Calculated properties

With r2SCAN, we obtain for a neutral hafnium-site vacancy (next to 4 S and 2 Se) in Hf₃S₂Se₆Ta (P2/m, monoclinic) (36-atom cell, μ_i = μ_i(pure element)) (remark: doubtful: it includes the strain energy of another functional's geometry) an E_f of 6.0 eV. With r2SCAN+D3(BJ), we obtain for ordered PdSe₀.₂₅S₁.₇₅ (P3m1, trigonal) a V/N of 18 A^3/atom. With r2SCAN, we obtain for a neutral rhodium-site vacancy (site 2 of 3) in Ga₃La₂Rh₄Zn (P-4m2, tetragonal) (30 atoms/cell) a mean outward NN displacement Δr around the defect of -0.132 angstrom and a displacement d_max of the most displaced host atom of 0.158 angstrom. With optPBE-vdW, we obtain for CrHfIrTi (I4/mmm, tetragonal) a V/N of 16 A^3/atom. Calculations on CdK₂S₄Sn (C2, monoclinic) with PBEsol yield a lowest q = 0 optical phonon frequency ν_opt (minus sign if imaginary) of 57.11 1/cm. With LAK, we obtain for a neutral hydrogen interstitial in CsNaSe (P4/nmm, tetragonal) (24 atoms/cell) a net spin magnetisation per cell of 1 μ_B and a largest local spin magnetic moment μ_spin of 0.220 μ_B. With r2SCAN+D3(BJ)-ATM, we obtain for a substitutional strontium impurity at the niobium site in Nb₂C (niobium subcarbide) (P-3m1, trigonal) (1 in every 18 substituted) a density of electronic states g(E) within roughly 0.4 eV on either side of the Fermi level of 0.496 states/eV per atom. Calculations on Hf5S6Se2Te2 (Cm) with rVV10 (remark: doubtful: it relaxed to a cell whose proportions differ from the given one's by over 8%) yield a density of electronic states g(E) within roughly 0.4 eV on either side of the Fermi level of 0.141 states/eV per atom. With MS2, we obtain for a (0001) film of Ge3N4 (about 8 Å thick, with Sb for the outermost N) a calculated lowest direct band-gap energy E_dir of 0.839 eV. With r2SCAN, we obtain for CsSnBiI5Br (Cc) a hole conductivity effective mass (directional harmonic mean) of 1.650 m_e. Calculations on Hf substituting for Pu in PuH3 (P-3m1) (1 in 12) with HSE06 yield a density of electronic states g(E) within roughly 0.4 eV on either side of the Fermi level of 0.040 states/eV per atom, a degree of spin polarisation around E_F of -0.71 %, a net spin magnetisation per cell of 4.879 μ_B and a largest local spin magnetic moment μ_spin of 4.131 μ_B. Calculations on a slab model of the (001) surface of HfO₄V (film thickness ca. 10 Å, Miller indices {110} referred to the underlying tetragonal lattice) with PBEsol yield a density of electronic states g(E) within roughly 0.2 eV on either side of the Fermi level of 0.323 states/eV per atom, a degree of spin polarisation around E_F of 100 % and a largest local spin magnetic moment μ_spin of 1.063 μ_B. With HSE06, we obtain for Br₄F₂OsRb₂ (C2/m, monoclinic) a calculated largest eigenvalue gap in the neighborhood of the Fermi level of 2.162 eV, a calculated ε(lowest unoccupied) − ε(highest occupied) of 2.162 eV and a largest local spin magnetic moment μ_spin of 1.192 μ_B. Calculations on OSrY (C2/m, monoclinic) with PBEsol yield a V/N of 32 A^3/atom. With r2SCAN, we obtain for GaIn₃La₃Zn₈ (P1, triclinic) (close dopant pair) (remark: doubtful: the reference from which the result counts may be unsound) a defect pairing energy (negative when pairing is favourable) of 0.056 eV. Calculations on Ru₅Sc₄W (P4/mmm, tetragonal) with PBEsol yield a V/N of 16 A^3/atom.